First-principles data

When the reaction Rh(CH2CHCH2)2(CH2CHCH)* → Rh(CH2CHCH2)2* + CH2CHCH* on Rh(100) is calculated with rev-vdW-DF2 (remark: the path may not begin at the reactant's pose), the Rh–C distance in the transition state, breaking bond is 2.52 Å, the magnitude of the TS imaginary frequency with the slab atoms held fixed is 188 cm⁻¹, the q_Bader(ads) at the TS is -0.51 e and the ΔZPE‡ (forward) is -0.02 eV.